Zr₄TaN₄ [I4/m], neutral Zr vacancy (V_Zr), 36-atom supercell, referenced to the pure elements; optPBE-vdW (remark: doubtful: it includes the strain energy of another functional's geometry); defect formation energy: 3.5 eV
Ba₂Ag₃InAl₄ [P4̄m2], neutral Ba vacancy (V_Ba), 30-atom supercell, referenced to the pure elements; r²SCAN; defect formation energy: 3.3 eV